Calculated properties

At the r2SCAN+U level, ZnWF6 (R-3, #148) shows an absolute local spin moment on W including SOC of 0.93 μ_B and a total m_s (with SOC) of 1.94 μB per formula unit.
According to DFT-r2SCAN, MoCr5Si2 (P-4m2, #115) has a highest spin moment in any atom-centred sphere of 1.44 μ_B, an average spin splitting within 1 eV below the valence band maximum of 0.018 eV and a mean spin splitting ⟨ΔE_s⟩ of the empty bands (lowest 1 eV) of 0.032 eV.
According to DFT-r2SCAN, W5RuIr4 (P4/mmm, #123) has a N(E_F) of 0.51 per eV per atom.
At the DFT-r2SCAN level, Zr4MoIn3 (P4/mmm, #123) shows an absorptive part ε_2 of the interband dielectric function averaged from 800 to 2500 nm of 35.